monoclinic hafnium oxide, defect pair of fluorine replacing oxygen and nitrogen replacing oxygen (FO–NO), most favourable atomic arrangement for each defect charge
functional: DD-r2SCAN
remark: the pair may not be bound; the supercell may bias an open shell's anisotropy; not checked against measurements
biaxial strain coefficient of the formation energy ((001) plane, tensile strain positive) in charge state +3, Fermi energy at the valence-band maximum: -33 meV/%
strain coefficient of the formation energy for uniaxial stress along [100], tension positive, charge state q = +3, E_F = VBM: 59 meV/%

InGaZnO4 [P2/m], Ir on Ga's site, with its cations ordered, in its lowest form at each charge
functional: r2SCAN meta-GGA
remark: the supercell may bias an open shell's anisotropy; not checked against measurements
biaxial strain coefficient of the formation energy ((001) plane, tensile strain positive) in charge state +1, Fermi energy at the valence-band maximum: -9 meV/%
strain coefficient of the formation energy for uniaxial stress along [100], tension positive, charge state q = +1, E_F = VBM: 26 meV/%

β-silicon nitride [P6_3/m, #176], rhenium replacing silicon (ReSi), most favourable atomic arrangement for each defect charge
functional: r2SCAN meta-GGA
remark: the supercell may bias an open shell's anisotropy; not checked against measurements
biaxial strain coefficient of the formation energy ((001) plane, tensile strain positive) in charge state +1, Fermi energy at the valence-band maximum: -142 meV/%
rate of change of the formation energy with uniaxial-stress tensile strain along [100], q = +1, Fermi energy at the valence band edge, lowest value over orientations: -102 meV/%
formation energy change per unit tensile strain under [100] uniaxial stress, highest value over orientations, q = +1, E_F at the valence band maximum: 13 meV/%

α-quartz silica, carbon replacing oxygen (CO), most favourable atomic arrangement for each defect charge
functional: DD-r2SCAN
remark: the supercell may bias an open shell's anisotropy; not checked against measurements
rate of change of formation energy with (001) in-plane biaxial tensile strain at charge 0: -49 meV/%
dE_f/dε for uniaxial stress ∥ [100] (ε > 0 in tension, q = 0, min. over orientations): -51 meV/%
dE_f/dε for uniaxial stress ∥ [100] (ε > 0 in tension, q = 0, max. over orientations): -6 meV/%